Crystal & Case & Theory & Remark & Initial-state O 1s core-level binding energy shift relative to the O average in the defect-free film [eV] & Initial-state O 1s core-level shift (CLS) from the same atom's binding energy in the pristine structure [eV] \\
\hline
amorphous oxide of In and Ga in the atomic ratio 2:1 & O atom (bonded to 4 In; 3.11 Å from the defect) at an O vacancy holding one H (charge -1; as H on metal; the missing O was bonded to 1 In and 2 Ga; nearest metals In at 1.7 Å, Ga at 1.9 Å, Ga at 2.4 Å, In at 3.2 Å and Ga at 3.4 Å) & r2SCAN meta-GGA & not checked against measurements; a learned potential made the glass; it may ionize in a larger cell; metals trap two of the electrons, and in HSE06 such forms are almost never as stable as charge +1; without the cell's charged background, about 0.2 eV higher per unit of positive charge; with the core hole its sign may differ & 0.22 & -0.18 \\
amorphous oxide of In and Ga in the atomic ratio 3:1 & O atom (bonded to 3 In and 1 Ga; to 2 In and 1 Ga without the defect; 3.90 Å from the defect) at an O vacancy (charge +2; the missing O was bonded to 3 In and 1 Ga; nearest metals In at 1.9 Å, In at 2.2 Å, Ga at 2.4 Å, In at 2.6 Å and In at 3.3 Å) & r2SCAN meta-GGA & not checked against measurements; a learned potential made the glass; without the cell's charged background, about 0.2 eV higher per unit of positive charge; with the core hole its sign may differ & 0.49 & 0.47 \\